Task: estimate the HSE06@PBE result for a thin (11-20)-oriented layer of LiInS<sub>2</sub> (thickness t ≈ 8 Å (ordered-cell indices), O substitution at the outermost S sites).
Answer: calculated smallest direct gap 3.417 eV

Experiment gives bulk SnO2 (P42/mnm) a band gap of 3.5 eV (approximate).
Task: estimate the HSE06@PBE result for rutile SnO<sub>2</sub>(100) surface (P4<sub>2</sub>/mnm, No. 136) (9.5 Å thin film).
Answer: calculated band gap 3.01 eV

Q: What does SevenNet-l3i5 (machine-learned potential) give for Mg4Cr4P4BrCl3 (Imm2)?
A: The energy of formation is -0.45 eV/atom.

Q: What does PET-OMat-S (machine-learned potential) give for Hf<sub>2</sub>ZrW<sub>3</sub>N<sub>6</sub> (P-6, No. 174)?
A: The bulk modulus is 278 GPa.

Q: What does DFT (LDA) give for Hf<sub>2</sub>CoAuSn<sub>2</sub>(11-20) surface (R3m, No. 160) (4.4 Å thin film)?
A: The ionization energy is 4.21 eV.

Task: estimate the DFT-PBE result for IrNiGe<sub>2</sub>(100) surface (Pmn2<sub>1</sub>, No. 31) (7.3 Å thin film).
Answer: surface energy 1.53 J/m2

Q: What does MACE-MPA-0 (machine-learned potential) give for ordered CsCl<sub>0.5</sub>I<sub>0.5</sub>(11-20) surface (R-3m, No. 166) (10.0 Å thin film)?
A: The surface energy is 0.20 J/m2.

Task: estimate the DFT-PBEsol result for Na<sub>2</sub>AgAuTeSe (Pmm2, No. 25).
Answer: energy of mixing from Na2Ag2TeSe and Na2Au2TeSe in the P4mm structure -7.409 meV/atom